DFT results

## Li9BiSb2 in Immm
LDA results
remark: doubtful: it includes the strain energy of another functional's geometry
formation energy: -0.7 eV per atom

## orthorhombic OSiTi₃ in Cmcm, no. 63, Si-site As, 1 in 6
r²SCAN+rVV10 results
substitution energy: -0.4 eV

## monoclinic C₃Si₇ in Cm, no. 8, Si-site Bi (site 4 of 7), 1 in 21
GFN1-xTB (tight binding) results
density of states within about 0.4 eV of the Fermi level: 0.154 states/eV per atom

## trigonal O₈Si₃Ti in P3, no. 143, O-site S (site 3 of 4), 1 in 24
HSE06 results
remark: doubtful: it includes the strain energy of another functional's geometry
substitution energy: 3.4 eV

## (100)-oriented orthorhombic CMo₃NTa surface in Imm2, no. 44, 6.4 Å film
PBEsol results
computed band gap: 0.0 eV

## monoclinic cadmium zinc oxide (CdZn₂O₃) in Cc, no. 9, neutral Cd vacancy, 36-atom cell, from the pure elements
HSE06 results
remark: doubtful: it includes the strain energy of another functional's geometry
formation energy: 5.9 eV

## LuSbO4 in P4/nbm
PBEsol results
volume: 12 Å³ per atom

## Pt2Au in I4/mmm, (110) surface, 5.9 Å film
HSE06 results
work function: 5.5 eV

## Na2Li2CaBi2 in R-3m, (11-20) surface, 7.4 Å film
r²SCAN results
computed smallest direct gap: 0.852 eV

## trigonal intermetallic SrLaIr₂Ga₂ in P3̄m1, no. 164
PBEsol results
density of states within about 0.2 eV of the Fermi level: 0.623 states/eV per atom

## cubic O₆Ra₂SbSc in Fm3̄m, no. 225, Sc-site Hf, 1 in 4
r²SCAN+rVV10 results
substitution energy: 1.5 eV

## monoclinic intermetallic Ta₂NbW₄ in Cm, no. 8, neutral Nb-on-Ta antisite (14-fold site), 28-atom cell, from the pure elements
PBEsol results
formation energy: 0.0 eV

## (112̄0)-oriented rhombohedral MgPb₃S₂Se₂ surface in R3m, no. 160, 6.2 Å film
HISS+SOC results
computed band gap: 1.0 eV

## SrCo2GeP in I4mm, neutral P-on-Co antisite, 25-atom cell
r²SCAN results
mean outward shift of the defect site's first shell of neighbours: 0.069 Å
largest shift of a host atom: 0.470 Å

## cubic barium titanium tin oxide (Ba₂TiSnO₆) in Fm3̄m, no. 225
r²SCAN+SOC results
volume: 13 Å³ per atom

## orthorhombic barium ruthenium oxide (BaRu₂O₆) in Pbam, no. 55, (100) surface plane, 12.0 Å film
HSE06 results
computed band gap: 0.0 eV

## (001)-oriented monoclinic intermetallic Ir₂In₅ surface in C2/c, no. 15, 7.6 Å film
PET-OMAD-S (machine-learned potential) results
surface energy: 1.0 J/m²

## (100)-oriented tetragonal intermetallic FePtPdNi surface in I4̄m2, no. 119, 5.7 Å film
r²SCAN results
remark: doubtful: it includes the strain energy of another functional's geometry
surface energy: 2.1 J/m²

## cubic manganese iron arsenide (MnFeAs) in F4̄3m, no. 216, (110) surface plane, 3.8 Å film
PBEsol results
remark: doubtful
surface energy: 1.9 J/m²

## GeGa4Se7 in Pc, neutral Se vacancy (site 6 of 7), 48-atom cell, from the pure elements
HSE06 results
remark: doubtful: it includes the strain energy of another functional's geometry
formation energy: 2.0 eV

## monoclinic intermetallic MgIrZn in C2/m, no. 12, neutral Ir-on-Mg antisite, 36-atom cell
r²SCAN results
mean outward shift of the defect site's first shell of neighbours: -0.044 Å
largest shift of a host atom: 0.244 Å

## tetragonal magnesium thallium tin sulfide (MgTl₂SnS₄) in I4̄2m, no. 121, Sn-site Sb, 1 in 4
PBEsol results
remark: doubtful: the moment doesn't fit the electron count, so bands are partly filled on this k-mesh
net spin moment of the cell: 0.870 μB
largest spin moment on one atom: 0.123 μB

## orthorhombic rubidium strontium tantalum oxide (RbSr₂TaO₅) in Immm, no. 71, (010) surface plane, 12.5 Å film
HSE06 results
computed band gap: 3.1 eV

## CdHg2Zn2Te5 in C2
AM05 results
computed band gap: 0.4 eV

## tetragonal tungsten titanium oxide (WTiO₄) in I4₁md, no. 109, (110) surface plane, 9.5 Å film
HSE12 results
remark: doubtful: it includes the strain energy of another functional's geometry
surface energy: 0.7 J/m²

## trigonal intermetallic Ni₇Ag₂ in P3̄1m, no. 162, neutral Ni-on-Ag antisite, 27-atom cell
LDA results
density of states within about 0.4 eV of the Fermi level: 1.559 states/eV per atom
spin polarisation near the Fermi level: -61.28 %
net spin moment of the cell: 12.42 μB
largest spin moment on one atom: 0.605 μB

## orthorhombic ClI₂Zr in Amm2, no. 38, I-site Te (site 2 of 3), 1 in 16
r²SCAN+D3(BJ) results
substitution energy: 0.6 eV

## hexagonal indium gallium sulfide (InGaS₃) in P6₁, no. 169, S-site P (site 2 of 3), 1 in 18
r²SCAN results
substitution energy: 2.2 eV

## monoclinic intermetallic Mn₃Fe₉CoNi₂ in Cm, no. 8
MACE-MPA-0 (machine-learned potential) results
bulk modulus: 97 GPa

## trigonal palladium silicide (Pd₂Si) in P31m, no. 157, Pd-site Sb (4-fold site), 1 in 18
HSE06 results
substitution energy: 4.1 eV

## orthorhombic intermetallic Pd₃Cu₅ in Cmmm, no. 65, neutral Cu vacancy (site 3 of 3), 32-atom cell, Pd-rich
r²SCAN results
formation energy: 1.1 eV

## rhombohedral intermetallic W₂Co₃Ni₃ in R32, no. 155
EAM (force field) results
remark: without LO-TO splitting
highest zone-center phonon: 340 cm⁻¹